Simulation summary

- Nb2C (P-3m1), (11-20) surface, 7.8 Å film: BLYP (remark: doubtful: it includes the strain energy of another functional's geometry) surface formation energy 2.3 J/m²
- La2Sb (P4/nmm), (100) surface, 9.2 Å film: r²SCAN mean NN distance 3.265 Å, slab thickness d between the centres of the outermost atoms 7.382 Å, shortest interatomic contact 3.208 Å
- AgHgSI (Pmma): AM05 formation energy -0.2 eV/atom
- MgS2TeZn2 (No. 156), neutral Mg-on-Zn antisite defect (Mg_Zn) (next to 1 S and 3 Te), 54-atom host supercell, chemical potentials taken from the elemental phases: r2SCAN+D3(BJ)-ATM formation energy -0.7 eV
- InPtZr (No. 216), neutral In vacancy (V_In), 24-atom host supercell, chemical potentials taken from the elemental phases: PBEsol+SOC formation energy 2.7 eV
- La2PPd6 (No. 166): GGA-PBEsol density of states within about 0.2 eV of the Fermi energy 0.557 states/eV per atom, Hill-averaged shear modulus GH 33.74 GPa, aggregate Young's modulus Y (VRH) 93.49 GPa, C11 180.0 GPa, C12 101.0 GPa, C13 118.9 GPa
- Sc4AgCu (P4/mmm), (110) surface, 6.9 Å film: r2SCAN+D3(BJ) density of states within about 0.2 eV of the Fermi energy 1.141 states/eV per atom, spin polarization near the Fermi level 5.61 %, maximum local spin moment 0.284 μB
- Ag11AuSn4 (No. 6), closely spaced dopants: HSE03 (remark: doubtful: it includes the strain energy of another functional's geometry) binding energy Eb of the defect pair (negative for attraction) 0.039 eV
- BaCoO3 (R-3m), neutral Co vacancy (site 2 of 2), 30-atom cell: r²SCAN average nearest-neighbor outward relaxation at the defect site 0.192 Å, largest displacement magnitude among host-lattice atoms 0.241 Å
- bismoclite (BiClO), neutral O vacancy (V_O), 24 atoms/cell: HSE06@PBE theoretical largest energy gap near the Fermi level 2.401 eV, theoretical E_LUMO − E_HOMO 2.401 eV [experiment: undoped BiClO (P4/nmm): band gap = 3.22 eV]
- Ag2Ga3Sn3 (No. 21): r²SCAN theoretical energy gap 0.0 eV
- Ca2CsH6Rb (No. 225): RPA@r2SCAN formation energy referenced to the Pm-3m phases of RbCaH3 and CsCaH3 1.947 meV/atom
- CsMnInCl6 (P312), (11-20) surface, 9.8 Å film: r²SCAN maximum local spin moment 4.562 μB
- Ag2HgSe2SiTe2 (No. 5), Al incorporated on the Hg sublattice (Al_Hg), on 1 of 4 sublattice sites: r2SCAN+D3(BJ) (remark: doubtful) total spin moment ms of the cell 0.462 μB, maximum local spin moment 0.073 μB
- (10-11) Sn4Ti7 surface (No. 166), d_slab = 14.3 Å: r2SCAN+D3(BJ)-ATM surface formation energy 1.9 J/m²
- (001) Mg4O5V surface (No. 87), d_slab = 8.5 Å: HSE (remark: not the ground state) maximum local spin moment 2.399 μB